Computed values

ZnSb2 (space group P2_1/c), n-type carriers by HSE06 + SOC → Seebeck coefficient (1e+18 cm⁻³ doping, 900 K) -416 uV/K, Seebeck coefficient (1e+19 cm⁻³ doping, 900 K) -428 uV/K, Seebeck coefficient (1e+20 cm⁻³ doping, 900 K) -244 uV/K, Seebeck coefficient (1e+21 cm⁻³ doping, 900 K) -78 uV/K
AuIrS2 (space group R-3m) by r²SCAN → Fröhlich polaron constant α of conduction electrons 0.049, Eb (electron polaron) 0.67 meV, electron-polaron mass m_pol 0.39 m_e, hole–LO-phonon Fröhlich coupling αh 0.067, Eb (hole polaron) 0.89 meV, h⁺ polaron eff. mass 0.62 m_e
Bi2GeSe4 (space group R3m), holes by r2SCAN + SOC (remark: The undoped crystal's own electrons and holes change the coefficient by 10 μV/K or more up to 10¹⁹ per cm³ at 300 K, up to 10²⁰ at 600 K and up to 10²⁰ at 900 K, and the second set's often at heavier doping and lower temperature too. Those values, of which some even have their sign reversed, hang on the overlap, and on giving electrons and holes the same relaxation time. r2SCAN can close a real gap. HSE06 gives these bands a gap of 0.03 eV) → Seebeck coefficient (1e+18 cm⁻³ doping, 300 K) 46 uV/K, Seebeck coefficient (1e+19 cm⁻³ doping, 300 K) 82 uV/K, Seebeck coefficient (1e+20 cm⁻³ doping, 300 K) 97 uV/K, Seebeck coefficient (1e+21 cm⁻³ doping, 300 K) 29 uV/K
ScZrN (space group P-6m2) by r²SCAN → calculated energy gap 0.00 eV
CaGe4O9 (space group C2) by r²SCAN (remark: signs depend on the cell's orientation) → piezoelectric charge constant (d34) -8.8 pC/N, piezoelectric charge constant (d36) -7.2 pC/N
arsenic(II) sulfide (space group C2/c) by r2SCAN+rVV10 → mean on-site force constant Φii of As 168 N/m, mean on-site force constant Φii of S 143 N/m
ABBF (space group R3) by r2SCAN+rVV10 and r2SCAN → elastic modulus c11 243 GPa, elastic modulus c12 70.1 GPa, elastic modulus c13 23.1 GPa, elastic modulus c33 34.4 GPa, elastic modulus c44 21.9 GPa, elastic modulus c14 10.8 GPa
tungsten telluride (space group R3m) by HSE06 + SOC → undoped electrical conductivity over relaxation time along the a axis at 600 K 0.0012 ×10¹⁸ per Ω m s, undoped electrical conductivity over relaxation time along the a axis at 900 K 0.049 ×10¹⁸ per Ω m s, undoped electrical conductivity over relaxation time along the c axis at 600 K 0.00034 ×10¹⁸ per Ω m s, undoped electrical conductivity over relaxation time along the c axis at 900 K 0.013 ×10¹⁸ per Ω m s
SrCuSbTe3 (space group P2_1/m), free holes by HSE06 + SOC → maximum power factor per unit relaxation time (PF/τ) at 300 K 12 ×10¹⁰ W/(m K² s), maximum power factor per unit relaxation time (PF/τ) at 600 K 17 ×10¹⁰ W/(m K² s), maximum power factor per unit relaxation time (PF/τ) at 900 K 20 ×10¹⁰ W/(m K² s)
Ca4HoO(BO3)3 (space group Cm), at 300 K by r²SCAN → ω at 50% κph accumulation 71 cm⁻¹, ω at 90% κph accumulation 278 cm⁻¹
MgCdTe2 (space group Cm) by r2SCAN+rVV10 and r2SCAN → strongest infrared line wavenumber 255 cm⁻¹, absolute infrared intensity of the most intense band 139 km/mol, summed IR intensity ΣI_IR 762 km/mol, maximum polar-mode LO frequency ωLO 279 cm⁻¹
Rb2SnO2 (space group P2_12_12_1), free holes by HSE06 + SOC → Seebeck coefficient (1e+18 cm⁻³ doping, 300 K) 555 uV/K, Seebeck coefficient (1e+19 cm⁻³ doping, 300 K) 358 uV/K, Seebeck coefficient (1e+20 cm⁻³ doping, 300 K) 173 uV/K, Seebeck coefficient (1e+21 cm⁻³ doping, 300 K) 50 uV/K
dicopper trioxide (space group R-3c), at 300 K by r²SCAN → cubic-to-harmonic force ratio in percent at classical thermal displacements 15, percent 4-phonon contribution to τ⁻¹ of heat-carrying phonons 2, percentage contribution of tunneling to thermal conductivity 1
NiRhTaO6 (space group P42nm) by r2SCAN+U → average Ni vibrational frequency ωav 233 cm⁻¹, average Rh vibrational frequency ωav 271 cm⁻¹, average Ta vibrational frequency ωav 135 cm⁻¹, average O vibrational frequency ωav 454 cm⁻¹
GaP (space group P42/mnm), at 600 K by r²SCAN → median mean free path of heat-carrying phonons 210 nm, median group velocity of heat-carrying phonons 3.1 km s⁻¹, median τ of heat-carrying phonons 60 ps
HfWO4 (space group Cmmm) by r2SCAN+U (remark: without LO-TO splitting) → maximum zone-center phonon frequency (no LO-TO splitting) 1056 cm⁻¹
CrV(PO4)2F2 (space group P-1), at 600 K by r2SCAN+U → κL,a 5.1 W m⁻¹ K⁻¹, lattice thermal conductivity along the b axis 3.9 W m⁻¹ K⁻¹, lattice part of the thermal conductivity along c 5.6 W m⁻¹ K⁻¹
CuMn2GeS4 (space group I-42m), at 300 K by r²SCAN → wavenumber below which modes carry 50% of the heat in a polycrystal with 100 nm grains 54 cm⁻¹, wavenumber below which modes carry 90% of the heat in a polycrystal with 100 nm grains 122 cm⁻¹
Cs2SnAs2O6 (space group P-3m1) by r²SCAN → √⟨u²⟩ per Cartesian component for Cs at 0 K 0.048 Å, √⟨u²⟩ per Cartesian component for Sn at 0 K 0.034 Å, √⟨u²⟩ per Cartesian component for As at 0 K 0.039 Å, √⟨u²⟩ per Cartesian component for O at 0 K 0.060 Å
ZrTi4N6 (space group Cmcm) by PBEsol → ρa(300 K) 45 μΩ cm, 300 K resistivity in the b direction 75 μΩ cm, c-axis resistivity at 300 K 190 μΩ cm
In7AlSb8 (space group F-43m), Al(2p3/2) photoemission peak by HSE06 → BE relative to the VBM 73.31 eV
In2S3 (space group I41/amd), holes by HSE06 + SOC → Seebeck coefficient (1e+18 cm⁻³ doping, 900 K) 720 uV/K, Seebeck coefficient (1e+19 cm⁻³ doping, 900 K) 522 uV/K, Seebeck coefficient (1e+20 cm⁻³ doping, 900 K) 324 uV/K, Seebeck coefficient (1e+21 cm⁻³ doping, 900 K) 135 uV/K
L12 NbZn3 (space group Pm-3m) by r²SCAN → free-carrier plasma frequency 4.6 eV, r.m.s. band velocity at the Fermi level 0.61 ×10⁶ m/s, spin-summed Fermi-level DOS 0.32 per eV per atom, λe-ph 0.19, electron–phonon transport coupling constant λtr 0.23, phonon energy at 50% of the integrated transport EPC strength λtr 19 meV
CaCu2O4 (space group I4_1/a) by r²SCAN (remark: without LO-TO splitting) → maximum zone-center phonon frequency (no LO-TO splitting) 688 cm⁻¹